PBE predicts that RbPrV$_{4}$P$_{4}$ in P4/mmm has a unit-cell edge length a of 3.842 Å and a c of 13.15 Å.

rev-vdW-DF2 predicts that SnCd3Se2Te2 in P4mm (-0.8% uniaxial strain along [110]) has a unit-cell edge length a of 4.212 Å, a c of 11.95 Å, a ρ of 6.805 g/cc, a mean nearest-neighbour (NN) spacing of 2.888 Å, a shortest Se–X distance (X in the first shell) of 2.828 Å and a distance from selenium to the furthest atom in its first coordination sphere of 2.994 Å.